[r2SCAN] monoclinic Fe12Gd2P7 (Pm, #6): shortest Fe–P bond length = 2.19 Å, shortest Gd–P bond length = 2.82 Å
[r2SCAN] MgCu4Bi (F-43m): NN Cu–Cu separation = 2.51 Å, shortest Cu–Bi bond length = 2.97 Å, shortest Mg–Cu bond length = 2.97 Å
[r2SCAN] rhombohedral Ca2Rh3Si (R-3m, #166): shortest Rh–Si bond length = 2.51 Å, shortest Ca–Rh bond length = 2.87 Å
[r2SCAN] tetragonal ordered Sr0.5Ca0.5La7 (P4/mmm, #123): NN La–La separation = 3.75 Å, shortest Ca–La bond length = 3.81 Å, shortest Sr–La bond length = 3.81 Å